Simulation summary

Sr2AgGeSi2 in Fmmm, #69 was studied in DFT-r2SCAN, where its mean Bader basin volume V_Bader of Sr equals 19.8 Å³, its mean Bader basin volume V_Bader of Ag equals 26.6 Å³, its mean Bader basin volume V_Bader of Ge equals 28.6 Å³ and its mean Bader basin volume V_Bader of Si equals 25.7 Å³.
C11H12O5 in P-1 was studied in r2SCAN+rVV10, where its mean Bader basin volume V_Bader of C equals 7.1 Å³, its mean Bader basin volume V_Bader of H equals 6.3 Å³ and its mean Bader basin volume V_Bader of O equals 15.9 Å³.
intermetallic Y6AgIn2 in P42/mnm, #136 was studied in DFT-r2SCAN, where its mean Bader basin volume V_Bader of Y equals 22.6 Å³, its mean Bader basin volume V_Bader of Ag equals 32.2 Å³ and its mean Bader basin volume V_Bader of In equals 42.1 Å³.
AgCuMgF6 (silver copper magnesium fluoride) in C2/c, #15 was studied in r2SCAN+U, where its mean Bader basin volume V_Bader of Ag equals 15.7 Å³, its mean Bader basin volume V_Bader of Cu equals 8.9 Å³, its mean Bader basin volume V_Bader of Mg equals 4.5 Å³ and its mean Bader basin volume V_Bader of F equals 13.9 Å³.
Ag3Cl3F in Cmcm, #63 was studied in r2SCAN+rVV10, where its mean Bader basin volume V_Bader of Ag equals 17.8 Å³, its mean Bader basin volume V_Bader of Cl equals 24.5 Å³ and its mean Bader basin volume V_Bader of F equals 15.6 Å³.
BaCuBS3 in C2/m, #12 was studied in DFT-r2SCAN, where its mean Bader basin volume V_Bader of Ba equals 26.7 Å³, its mean Bader basin volume V_Bader of Cu equals 16.5 Å³, its mean Bader basin volume V_Bader of B equals 4.3 Å³ and its mean Bader basin volume V_Bader of S equals 28.4 Å³.
Within DFT-r2SCAN, intermetallic La5Zn4In in P4/mmm, #123 is found to have a mean Bader basin volume V_Bader of La of 25.9 Å³, a mean Bader basin volume V_Bader of Zn of 27.2 Å³ and a mean Bader basin volume V_Bader of In of 35.1 Å³.
TiNi7Sb2As2 in I4/mmm, #139 was studied in DFT-r2SCAN, where its mean Bader basin volume V_Bader of Ti equals 8.9 Å³, its mean Bader basin volume V_Bader of Ni equals 12.7 Å³, its mean Bader basin volume V_Bader of Sb equals 22.2 Å³ and its mean Bader basin volume V_Bader of As equals 20.5 Å³.
Within DFT-r2SCAN, Sr3Ni2As3 (strontium nickel arsenide) in Cmcm, #63 is found to have a mean Bader basin volume V_Bader of Sr of 19.3 Å³, a mean Bader basin volume V_Bader of Ni of 18.7 Å³ and a mean Bader basin volume V_Bader of As of 29.6 Å³.
Within DFT-r2SCAN, Cs3BeF5 (cesium beryllium fluoride) in I4/mcm, #140 is found to have a mean Bader basin volume V_Bader of Cs of 33.5 Å³, a mean Bader basin volume V_Bader of Be of 1.3 Å³ and a mean Bader basin volume V_Bader of F of 16.5 Å³.
Within DFT-r2SCAN, intermetallic Y2MgCu2 in C2/c, #15 is found to have a mean Bader basin volume V_Bader of Y of 18.7 Å³, a mean Bader basin volume V_Bader of Mg of 11.1 Å³ and a mean Bader basin volume V_Bader of Cu of 29.4 Å³.
Within DFT-r2SCAN, intermetallic Mg2Pd2InGa in Pmc21, #26 is found to have a mean Bader basin volume V_Bader of Mg of 6.5 Å³, a mean Bader basin volume V_Bader of Pd of 27.4 Å³, a mean Bader basin volume V_Bader of In of 20.1 Å³ and a mean Bader basin volume V_Bader of Ga of 18.3 Å³.
Within DFT-r2SCAN, UAs in Pm-3m is found to have a mean Bader basin volume V_Bader of U of 21.5 Å³ and a mean Bader basin volume V_Bader of As of 22.9 Å³.
TiVMo3 in Cmcm was studied in DFT-r2SCAN, where its mean Bader basin volume V_Bader of Ti equals 10.3 Å³, its mean Bader basin volume V_Bader of V equals 11.0 Å³ and its mean Bader basin volume V_Bader of Mo equals 18.1 Å³.
Within r2SCAN+U, LiNpClF4 in C2/m, #12 is found to have a mean Bader basin volume V_Bader of Li of 3.1 Å³, a mean Bader basin volume V_Bader of Np of 16.1 Å³, a mean Bader basin volume V_Bader of Cl of 31.4 Å³ and a mean Bader basin volume V_Bader of F of 16.1 Å³.
LaAg3In2 in Cmmm was studied in DFT-r2SCAN, where its mean Bader basin volume V_Bader of La equals 24.9 Å³, its mean Bader basin volume V_Bader of Ag equals 21.2 Å³ and its mean Bader basin volume V_Bader of In equals 23.7 Å³.
filled skutterudite CeFe4P12 was studied in DFT-r2SCAN, where its mean Bader basin volume V_Bader of Ce equals 17.2 Å³, its mean Bader basin volume V_Bader of Fe equals 9.9 Å³ and its mean Bader basin volume V_Bader of P equals 14.8 Å³.
Within DFT-r2SCAN, CaCr2S4 (calcium chromium sulfide) in Imma, #74 is found to have a mean Bader basin volume V_Bader of Ca of 12.5 Å³, a mean Bader basin volume V_Bader of Cr of 10.0 Å³ and a mean Bader basin volume V_Bader of S of 26.0 Å³.
Within DFT-r2SCAN, CoSc7Cl12 (cobalt scandium chloride) in R-3, #148 is found to have a mean Bader basin volume V_Bader of Co of 26.4 Å³, a mean Bader basin volume V_Bader of Sc of 11.1 Å³ and a mean Bader basin volume V_Bader of Cl of 30.0 Å³.
Within DFT-r2SCAN, TiVRh in Cmmm is found to have a mean Bader basin volume V_Bader of Ti of 9.9 Å³, a mean Bader basin volume V_Bader of V of 12.9 Å³ and a mean Bader basin volume V_Bader of Rh of 20.4 Å³.
Within DFT-r2SCAN, intermetallic Ag2AuZn3 in Fmmm, #69 is found to have a mean Bader basin volume V_Bader of Ag of 16.9 Å³, a mean Bader basin volume V_Bader of Au of 20.2 Å³ and a mean Bader basin volume V_Bader of Zn of 13.6 Å³.
TmHg3 in P63/mmc was studied in DFT-r2SCAN, where its mean Bader basin volume V_Bader of Tm equals 16.1 Å³ and its mean Bader basin volume V_Bader of Hg equals 24.9 Å³.
RbLiPaS3 (rubidium lithium protactinium sulfide) in Cmcm, #63 was studied in r2SCAN+rVV10, where its mean Bader basin volume V_Bader of Rb equals 27.9 Å³, its mean Bader basin volume V_Bader of Li equals 3.4 Å³, its mean Bader basin volume V_Bader of Pa equals 20.5 Å³ and its mean Bader basin volume V_Bader of S equals 34.2 Å³.
Sc4P3Se in Cmmm was studied in DFT-r2SCAN, where its mean Bader basin volume V_Bader of Sc equals 10.7 Å³, its mean Bader basin volume V_Bader of P equals 27.5 Å³ and its mean Bader basin volume V_Bader of Se equals 27.9 Å³.
intermetallic Sc4IrAl12 in Im-3m, #229 was studied in DFT-r2SCAN, where its mean Bader basin volume V_Bader of Sc equals 12.0 Å³, its mean Bader basin volume V_Bader of Ir equals 37.9 Å³ and its mean Bader basin volume V_Bader of Al equals 17.3 Å³.
Within r2SCAN+U+rVV10, CuFeBr3Cl in P1 is found to have a mean Bader basin volume V_Bader of Cu of 14.7 Å³, a mean Bader basin volume V_Bader of Fe of 12.3 Å³, a mean Bader basin volume V_Bader of Br of 34.5 Å³ and a mean Bader basin volume V_Bader of Cl of 30.0 Å³.
AuSe2 in Pma2 was studied in DFT-r2SCAN, where its mean Bader basin volume V_Bader of Au equals 23.2 Å³ and its mean Bader basin volume V_Bader of Se equals 24.0 Å³.
Sn6PSe3S2 in C2/m, #12 was studied in r2SCAN+rVV10, where its mean Bader basin volume V_Bader of Sn equals 22.2 Å³, its mean Bader basin volume V_Bader of P equals 25.4 Å³, its mean Bader basin volume V_Bader of Se equals 28.9 Å³ and its mean Bader basin volume V_Bader of S equals 26.0 Å³.
Within DFT-r2SCAN, Pd7P3 (palladium phosphide) in R-3, #148 is found to have a mean Bader basin volume V_Bader of Pd of 15.5 Å³ and a mean Bader basin volume V_Bader of P of 13.0 Å³.
Within DFT-r2SCAN, ErCuAs2 in P4/nmm is found to have a mean Bader basin volume V_Bader of Er of 15.2 Å³, a mean Bader basin volume V_Bader of Cu of 12.8 Å³ and a mean Bader basin volume V_Bader of As of 22.5 Å³.
Yb2BeSi3 (ytterbium beryllium silicide) in Fmmm, #69 was studied in DFT-r2SCAN, where its mean Bader basin volume V_Bader of Yb equals 15.9 Å³, its mean Bader basin volume V_Bader of Be equals 4.2 Å³ and its mean Bader basin volume V_Bader of Si equals 23.9 Å³.
LiBC2O4F2 in Cmcm, #63 was studied in DFT-r2SCAN, where its mean Bader basin volume V_Bader of Li equals 3.1 Å³, its mean Bader basin volume V_Bader of B equals 1.1 Å³, its mean Bader basin volume V_Bader of C equals 5.2 Å³, its mean Bader basin volume V_Bader of O equals 16.3 Å³ and its mean Bader basin volume V_Bader of F equals 15.2 Å³.